Calculated properties

Q: What does LDA give for Zn at the Cd position in CdSnAsSb in #160 (site fraction 1/7)?
A: The density of states within about 0.4 eV of the Fermi level is 0.122 states/eV per atom.

Task: estimate the r²SCAN result for Zn at the Cu position in TaCuAl6 in #123 (site fraction 1/4).
Answer: density of states within about 0.4 eV of the Fermi level 0.477 states/eV per atom

Q: What does r²SCAN give for Li at the Zn position in Sr2ZnIn2 in #12 (site fraction 1/6)?
A: The density of states within about 0.4 eV of the Fermi level is 0.642 states/eV per atom.

Q: What does SOGGA give for W at the As position in Cu3AsS2Se2 in #42 (site fraction 1/4)?
A: The density of states within about 0.4 eV of the Fermi level is 0.280 states/eV per atom.

Q: What does HISS give for As substituting for Ti (site 2 of 2) in D024 TiPd3 in P63/mmc (25% As)?
A: The density of states within about 0.4 eV of the Fermi level is 0.318 states/eV per atom.

Task: estimate the PBEsol result for CoPt3 in #221.
Answer: density of states within about 0.4 eV of the Fermi level 1.325 states/eV per atom, spin polarisation near the Fermi level -42.07 % and largest spin moment on one atom 1.943 μB
In experiments on it, the ordered moment is 1.64 μB (Cu3Au type, for Co, atomically ordered).

Q: What does r²SCAN give for Pd at the Al position in Pt3Al in #140 (25% Pd substitution)?
A: The density of states within about 0.4 eV of the Fermi level is 0.837 states/eV per atom.

Q: What does HSE06 give for a neutral N interstitial in CaNi3Si2 in P6/mmm (36-atom cell)?
A: The density of states within about 0.4 eV of the Fermi level is 0.382 states/eV per atom.

Task: estimate the optPBE-vdW result for Ta4WC2N3 in Cm.
Answer: density of states within about 0.4 eV of the Fermi level 0.330 states/eV per atom

Task: estimate the PBEsol result for La3Ir2 in #148.
Answer: density of states within about 0.4 eV of the Fermi level 0.797 states/eV per atom

Q: What does HSE06 give for Cu at the Ti position (12-fold site) in Ti5Te4 in #87 (site fraction 1/15)?
A: The density of states within about 0.4 eV of the Fermi level is 0.512 states/eV per atom.

Task: estimate the HSE06 result for Rh at the Ir position in A15 Mo3Ir (site fraction 1/8).
Answer: density of states within about 0.4 eV of the Fermi level 0.895 states/eV per atom